Calculated properties

Within r2SCAN+rVV10 on rev-vdW-DF2 geometries, an ordered monolayer of the silanetriol C4H12O3Si (O-H* + R-Si(OH)3 → O-Si(OH)2R* + H2O, R = butyl) on hydroxylated monoclinic HfO$_{2}$ (001) with a bridging OH coverage of 7.6 per nm² (molecules packed at 3.79 per nm², 1 to a cell) (remark: this kind of calculation missed its lab check; such changes were mostly too negative; the silanes aren't cross-linked) is found to have a coating-induced vacuum level shift without band bending of -0.62 eV.

The Zr$_{\mathrm{Al}}$–S$_{\mathrm{N}}$ complex in 2H-AlN (charge -1, spin 1/2, about C1 symmetry, nucleus: Al with 4 N at 1.82 to 1.91 Å, 3.12 Å from the atom with the most spin) was studied in DD-PBE0 on HSE06 geometries (remark: the ground state is unsure), where its e²qQ/h of ²⁷Al equals -5.49 MHz and its net spin within the atom's Voronoi cell equals 0.004 electrons.

Within HSE, the Mg$_{\mathrm{Ga}}$–F$_{\mathrm{O}}$ complex in monoclinic Ga$_{2}$O$_{3}$ (charge +1, spin 1/2, on the O site with 3 Ga at a mean 1.91 Å and the Ga site with 6 O at a mean 2.00 Å, about C1 symmetry, nucleus: Mg with 5 O at 1.96 to 2.13 Å and 1 F at 2.11 Å, part of the defect, 2.13 Å from the atom with the most spin) (remark: the isotropic part lacks core polarization) is found to have an isotropic hyperfine constant a(²⁵Mg) of 2.20 MHz and a b(²⁵Mg) = (A∥ − a)/2 of -0.29 MHz.

A gain peak (mostly the symmetric Si-H stretch of SiH3 bonded to Ge) in the infrared difference spectrum (after less before, reacting groups only, field normal to the surface, 20 cm-1 line width) of the step Si2H6(g) → SiH3* + SiH3* (at two bonded surface atoms (bare Si and bare Ge)) on otherwise H-covered Si(110) (1.3 nm² cell) was studied in r2SCAN+rVV10 (remark: the product may have lower forms), where its harm. freq. equals 2197 1/cm.

Within r²SCAN, the Ti-Ti pair (Ti on Rh's site) in Rh (Fm-3m) (108-site supercell, 4.67 Å apart, on lattice sites 4.66 Å apart, sharing 2 host neighbours) (remark: this method missed its lab check on indium's pairs in Cu and Ag; the interaction reaches far, so further shells and periodic images may matter) is found to have a binding energy (positive for attraction) of -0.094 eV.

The etch step *Zn + *OH + HF(g) + H2O(g) → *Zn-F + H2O(g) + H2O(g) (HF turning OH into H2O, with H2O as the proton's relay) on hydroxylated wz-ZnO(0001) with 5.6 bridging OH per nm² (cell area 1.08 nm²) was studied in RPBE//r2SCAN+rVV10 (remark: not checked against measurements; a higher saddle may lie on the way; other bonds change too; the polar slab has an unscreened field; the saddle covers only a later part of the step; the saddle covers only part of the step), where its backward activation energy E$_{a}$,b (adsorbed products as reference) equals 0.45 eV.

Within r2SCAN+rVV10//rev-vdW-DF2, SiH$_{3}$* on Si-terminated tetragonal MoSi$_{2}$(112) with I* preadsorbed at 5.6 nm⁻² (supercell area of 1.24 nm²) (remark: the same calculation in rev-vdW-DF2 missed its lab check on clean surfaces; the surface itself rearranges; the search may have missed a lower arrangement of the layer) is found to have a ΔE$_{form}$ (ref. SiH$_{4}$(g) and H$_{2}$(g)) of -0.14 eV and an adsorption energy penalty vs. the clean surface (positive = weaker binding) of 0.71 eV.

Within r2SCAN+rVV10//rev-vdW-DF2, O$_{3}$ on the TMM-covered Ru(10$\bar{1}$5) surface (2.2 TMM nm⁻²) (1.35 nm² cell, tmm: trimethylenemethane) (remark: the same calculation in rev-vdW-DF2 missed its lab check on clean surfaces; an adsorbed state may be short-lived; it may split as it lands; the layer has a lower arrangement that the search missed; the search may have missed a lower arrangement of the layer) is found to have a surface binding energy of the adsorbate, E$_{b}$ (negative if bound) of -4.59 eV.